First-principles data

tetragonal ZrSnSe₂S₂ (space group P4̄), at 6 gigapascals
functional: PBEsol
average electron effective mass: 0.44 m₀